Calculated properties

Task: estimate the r2SCAN+rVV10 result for monoclinic CsNaMgO2 (C2/c).
Answer: mean electron mass 0.34 electron masses

Q: What does GGA-PBEsol give for rhombohedral KNaCa2Br6 (R3)?
A: The mean electron mass is 0.34 electron masses.

Q: What does HISS+SOC give for trigonal TiSnPtSe6 (P312)?
A: The mean electron mass is 0.70 electron masses.

Q: What does r2SCAN+D3(BJ) give for AgNCO (P21/m)?
A: The mean electron mass is 1.59 electron masses.

Q: What does WC give for Pb8Se3S5 (P2/m) (remark: doubtful: the gap is so narrow that the bands may be inverted)?
A: The mean electron mass is 0.13 electron masses.

Task: estimate the HSE result for rhombohedral K3Na3AsP2H3 (R3).
Answer: mean electron mass 0.27 electron masses

Q: What does GGA-PBEsol give for Cd5HgS3Te2Se (Cm) (remark: doubtful: the gap is so narrow that the bands may be inverted)?
A: The mean electron mass is 0.05 electron masses.

Task: estimate the HLE17 result for monoclinic BaAgSbSe3 (P21/m).
Answer: mean electron mass 0.35 electron masses

Task: estimate the HSE result for KNa2YBr5Cl (P1) (remark: doubtful).
Answer: mean electron mass 0.38 electron masses

Task: estimate the MGGAC result for orthorhombic MgScGaSe4 (P222).
Answer: mean electron mass 0.50 electron masses

Q: What does HSE give for monoclinic NaLi3N12 (C2/m)?
A: The mean electron mass is 1.12 electron masses.

Task: estimate the r²SCAN result for GaAl3BAs5 (R3m).
Answer: mean electron mass 0.11 electron masses

Q: What does mBJ give for monoclinic Na2Li2MgZnTe4 (Cm)?
A: The mean electron mass is 0.26 electron masses.

Task: estimate the r2SCAN+rVV10 result for a freestanding sheet of monoclinic Bi2OS2 (C2/m) (1 ML).
Answer: mean electron mass 0.59 electron masses

Task: estimate the HSE06+D3(BJ) result for monoclinic AlGaS2I2 (Pc).
Answer: mean electron mass 0.46 electron masses

Q: What does r²SCAN give for monoclinic Pb4SSe3 (C2/m) (remark: doubtful)?
A: The mean electron mass is 0.15 electron masses.